DFT results

r2SCAN+SOC predicts that the (101) Mg2Au3Bi surface (P4/mmm, no. 123) (6.3 Å film) (remark: doubtful) has a D(E) averaged from about 0.2 eV below to about 0.2 eV above EF of 0.389 states/eV per atom.
r2SCAN meta-GGA predicts that a film with its surfaces parallel to the (110) planes of CaLaS2 (about 12 Å thick ({100} on the underlying cubic axes), with Sr for the outermost Ca) has a D(E) averaged from about 0.2 eV below to about 0.2 eV above EF of 0.356 states/eV per atom.
HSE12 gives the (11-20) Hf2AlC MAX phase surface (8.1 Å film) a D(E) averaged from about 0.2 eV below to about 0.2 eV above EF of 0.442 states/eV per atom.
HSE06 hybrid DFT predicts that a (100) film of Hf4TiC5 (about 7 Å thick ({310} on the underlying cubic axes), with B for the outermost C) has a D(E) averaged from about 0.2 eV below to about 0.2 eV above EF of 0.199 states/eV per atom.
r2SCAN meta-GGA predicts that the (100) Ta5Co surface (C2/m, no. 12) (19.2 Å film) (remark: doubtful: the cells may be in different spin or electronic states, so their differences needn't come from the stated change) has a D(E) averaged from about 0.2 eV below to about 0.2 eV above EF of 0.897 states/eV per atom.
DFT (PBEsol) gives the (110) CaV3O8 surface (C2/m, no. 12) (14.0 Å film) a D(E) averaged from about 0.2 eV below to about 0.2 eV above EF of 0.295 states/eV per atom, a spin polarization ratio near the Fermi energy of 97.32 % and a largest single-site spin moment (m_max) of 0.544 Bohr magnetons.
AM05 predicts that the (11-20) Ti2In2N surface (R-3m, no. 166) (7.8 Å film) has a D(E) averaged from about 0.2 eV below to about 0.2 eV above EF of 0.729 states/eV per atom.
r2SCAN meta-GGA predicts that the (110) BaIr8P4 surface (I4/m, no. 87) (14.6 Å film) has a D(E) averaged from about 0.2 eV below to about 0.2 eV above EF of 0.401 states/eV per atom.